| crystal | space group | case | method | result |
|---|---|---|---|---|
| Al$_{12}$MoNb$_2$ | Cm | - | PET-OMat-S (machine-learned potential) | V/N 16.8 Å³/atom |
| Nb$_6$C | P$\bar{3}$1m | - | HSEsol | V/N 16.4 Å³/atom |
| V$_2$BiInO$_8$ | I$\bar{4}$ | - | GAM | CBM effective mass 1.55 mₑ |
| CdCN$_2$ | R$\bar{3}$m | - | DFT (PBEsol) | CBM effective mass 0.69 mₑ |
| IrCu2Ni | I4/mmm | -0.8% biaxial strain in the (100) plane | DFT (PBEsol) | density of states N(E) averaged over approximately E$_F$ ± 0.2 eV 1.546 states/eV per atom; ⟨v$_F$⟩ 1.838 10⁵ m/s; spin polarization P close to the Fermi level -33.40 %; largest local spin magnetic moment μ$_{spin}$ 0.372 μB; energy relative to the unstrained structure 0.746 meV per atom; average in-plane normal stress (+ tensile, − compressive) -1.245 GPa |
| NaInSe2 | R-3m | - | HSE06@PBE | theoretical bandgap energy 1.79 eV |
| Ni$_7$PtCoFe$_3$ | Pmmm | - | SevenNet-0 (machine-learned potential) | bulk modulus 181 GPa |
| MoTi$_4$GeSi$_2$ | Imm2 | - | DFT (r2SCAN) | V/N 15.1 Å³/atom |
| GaPtLaN | P4/nmm | - | DFT (r2SCAN) | V/N 17.7 Å³/atom |
| Zn$_2$SnCdTe$_4$ | Aem2 | - | SevenNet-l3i5 (machine-learned potential) | bulk modulus 28 GPa |
| Rb3CrH6 | Fm-3m | - | DFT (PBEsol) | E$_f$ -0.17 eV/atom |
| Al$_2$O | I4$_1$/amd | - | DFT (r2SCAN) | density of states N(E) averaged over approximately E$_F$ ± 0.2 eV 0.042 states/eV per atom |
| Ga$_3$In$_2$AsSb$_4$ | R3m | - | r2SCAN+D3(BJ) | V/N 29.6 Å³/atom |
| CoRu2Sb | Fm-3m | - | r2SCAN+rVV10 | theoretical bandgap energy 0.00 eV |
| CuCoSnSe4 | Imma | +1% biaxial strain in the (001) plane | PET-OMAD-S (machine-learned potential) | V/N 20.5 Å³/atom |
| Pb$_5$STe$_4$ | R$\bar{3}$m | - | GFN1-xTB (tight binding) | V/N 28.6 Å³/atom |